{"compound": "an extra Ir atom in amorphous MgAl2O4", "system": "charge +2, Fermi level at mid-gap, mean over cells' lowest sites", "method": "DD-PBE0 on r2SCAN geometries", "remark": "not checked against measurements; a learned potential made the glass", "solution energy relative to a free Ir atom [eV]": -2.55}
{"compound": "H-terminated Si₀.₅Ge₀.₅(100)-(2×1) with one H per dimer atom", "system": "etch step (*Si)SiH3 → *SiH + SiH2(g) (SiH2 leaving; once the site has reacted with 2 H2), the Si whose bonds of 1.48 Å and 2.35 Å are severed, initially bonded to H (1.48, 1.49, 1.49 Å) and Si (2.35 Å), simulation cell of 1.22 nm²", "method": "rev-vdW-DF2//r2SCAN+rVV10", "remark": "r2SCAN+rVV10 missed its lab check on desorption; may include the relief of strain in an etched pit; one random arrangement of the alloy", "reaction energy (products separated) [eV]": 2.65}
{"compound": "the reaction cyclo[CH(SiI3)CHCHCHCH]* → (Cp)* + SiI3* on Si-terminated hexagonal MoSi2(10-11)", "method": "harmonic transition-state theory on rev-vdW-DF2", "remark": "this method missed its lab check on barriers; the surface itself rearranges; an adsorbate has partly split", "log10 of the reverse rate constant in s⁻¹ at 300 °C, per site at unit coverages": -1.5}
{"compound": "non-crystalline In–Ga–Zn oxide with [In]:[Ga]:[Zn] = 10:1:1", "system": "In atom (neighbours O at 2.02, 2.10, 2.11, 2.12 and 2.33 Å; nearest metal In at 3.09 Å; 4.46 Å from the defect) at an O vacancy (charge +1; the missing O was bonded to 3 In; nearest metals In at 2.2 Å, In at 2.3 Å, In at 2.8 Å, Zn at 3.6 Å and In at 3.7 Å)", "method": "HSE06 on r2SCAN geometries", "remark": "not checked against measurements; a learned potential made the glass; it may ionize in a larger cell; this method's Ga and In couplings were 30 to 70% too small in two measured radicals; the isotropic part lacks core polarization; this form is never the stable one in HSE06", "isotropic hyperfine parameter a for In-115 [MHz]": 82.1, "principal value of A(¹¹⁵In) with the smallest magnitude [MHz]": 77.8, "middle eigenvalue of the In-115 hyperfine matrix (ordered by magnitude) [MHz]": 78.2, "¹¹⁵In hyperfine coupling tensor principal component (largest in magnitude) [MHz]": 90.2}
{"compound": "F⁻-mediated splitting of SiF₃-OSi(OH)₃ (SiO₂ model cluster) at its Si–O bond under aqueous conditions", "system": "4 additional explicit water molecules, 1 M etchant, associative mechanism", "method": "LC-ωPBE-D3(BJ)/SMD//B3LYP-D4", "remark": "this method missed its lab check", "free energy ΔG of the fourth reaction intermediate referenced to infinitely separated reactants (adduct, 25 °C) [kJ mol⁻¹]": -14.6, "Gibbs free energy of the fifth transition state (Si–O bond cleavage) relative to the separated reactants at 25 °C [kJ mol⁻¹]": -7.6, "ΔG of the product complex vs. separated reactants (25 °C) [kJ mol⁻¹]": -33.5}
{"compound": "β-Si₃N₄(0001) covered with NH₂ (6.0 nm⁻²) and NH (6.0 nm⁻²)", "system": "band of the Si-N stretch of NH2 bonded to Si (3 modes per cell) at the reacting site before the step N-H* + Si(nPr)Cl3 → N-Si(nPr)Cl2* + HCl, cell covering 1.5 square nanometres", "method": "DFT-PBEsol", "remark": "not checked against measurements", "absolute IR intensity A per cell (E-field perpendicular to the surface) [km/mol]": 25}
{"compound": "substitutional Mn (Si site) at the (111) twin boundary of NiSi in the MnP structure", "system": "number of solute atoms per unit GB area = 2.63 nm⁻²", "method": "r2SCAN + Landauer transport", "remark": "this method missed its lab check on pure metals' clean boundaries; the solute hardly binds there; the solute's site lies off the boundary plane; the solute changed the boundary's structure; what a magnetic solute adds depends strongly on the functional; may not be converged", "specific resistance of the spin-up channel [fΩ m²]": 3.60, "spin-down specific resistance [fΩ m²]": 3.64}
{"compound": "Ni-Al compound Ni₂Al₃", "space_group": "#164", "system": "Zr substitutional on Al (Zr_Al), most stable of the symmetry-inequivalent sites", "method": "DFT-r2SCAN", "Zr Bader charge [e]": 1.49, "local magnetic moment on Zr [μB]": 0, "defect relaxation volume [Å^3]": 10.0, "shortest zirconium-nickel distance [angstrom]": 2.47, "shortest zirconium-aluminum distance [angstrom]": 2.85}
{"compound": "a single Cl adatom on Re(0001)", "method": "r2SCAN+rVV10", "remark": "this method missed its lab check on barriers", "ΔE_hop, easy direction [eV]": 0.283}
{"compound": "Ti2N", "space_group": "P42/mnm", "system": "dissolved Sb, rich limits set by the pure elements or spontaneous vacancies, ignoring other compounds", "method": "optB86b-vdW on r2SCAN geometries", "remark": "the same calculation in r2SCAN missed its lab check; may not be converged with the cell's size; this route is in doubt", "activation energy for Ti-vacancy-mediated diffusion at equilibrium under Ti-rich conditions, referenced to the most stable site [eV]": 4.18, "equilibrium Ea for Ti-vacancy-assisted diffusion from the ground-state site, N-rich [eV]": 2.01}
{"compound": "a-SiO₂ surface, OH coverage 4.1 nm⁻²", "system": "reaction O-H* + O-SnBr3* → (O)2SnBr2* + HBr (later ligand exchange; following O-H* + SnBr4 → O-SnBr3* + HBr; the grafted Sn is bonded to one O of the surface), cell cross-section 1.45 nm² parallel to the surface", "method": "r2SCAN+rVV10", "remark": "one patch of a glass that a learned potential made", "d_Sn-O (new bond, final state) [angstrom]": 1.97}
{"compound": "intermediate in the gas-phase formation of Ru(NH₂)₂Cl₄ from RuCl₄ and N₂H₄ via oxidative addition", "system": "singlet state, old and new bonds both present", "method": "ωB97X-D3(BJ)", "remark": "spin-contaminated", "internuclear distance R(N-N) of the bond that undergoes scission [angstrom]": 1.42, "Mayer bond index of the scissile N–N bond": 1.08, "Ru-N internuclear distance for the bond formed in going from reactants to products [angstrom]": 2.04, "Mayer bond order of the new Ru–N bond made by the reaction": 0.54}
{"compound": "initial complex formed between Ta(CH₃)₂(OH)Cl₂ and H₂O in the gas phase before protolytic cleavage to Ta(CH₃)(OH)₂Cl₂ and CH₄", "system": "multiplicity: singlet", "method": "ωB97M-V//ωB97X-D3(BJ)", "remark": "not checked against measurements", "298 K enthalpy referenced to the isolated reactants [kJ mol⁻¹]": -35.5}
{"compound": "Ge(111):H with one H per top Ge", "system": "etch step (*Ge)3Ge(OCH3) + HF(g) → (*Ge)2GeF(OCH3) + *GeH (HF breaking the Ge-Ge back bond), simulation cell with a 1.25 nm² cross-section parallel to the surface", "method": "transition-state theory on r2SCAN+rVV10", "remark": "this method missed its lab check on barriers", "log10 of the pseudo-first-order rate constant in s⁻¹ per free site, from the gas at 1 Torr and 25 °C": -21.5, "log10 of the pseudo-first-order rate constant in s⁻¹ per free site, from the gas at 1 Torr and 250 °C": -10.9, "log10 of the pseudo-first-order rate constant in s⁻¹ per free site, from the gas at 1 Torr and 600 °C": -5.2, "log10 of the kinetic constant in s⁻¹ for the adsorbed molecule passing over the barrier at 25 °C": -20.9, "log10 of the kinetic constant in s⁻¹ for the adsorbed molecule passing over the barrier at 250 °C": -6.5, "log10 of the kinetic constant in s⁻¹ for the adsorbed molecule passing over the barrier at 600 °C": 1.2}
{"compound": "the gas-phase oxidative addition RhCl3 + Cl2 → RhCl5", "method": "ωB97X-D3(BJ)", "remark": "the path may end in a higher isomer of the product", "Hirshfeld charge on Rh in the product [e]": 0.47}
{"compound": "ZrF₄(s)", "space_group": "C2/c", "system": "etch reaction ZrF4(s) + 3 CH3COOH(g) → ZrF(CH3COO)3(g) + 3 HF(g)", "method": "HSE06-D3(BJ)//r2SCAN+rVV10", "remark": "only r2SCAN+rVV10 has a lab check's verdict", "overall reaction energy, normalized per atom removed [eV]": 2.58}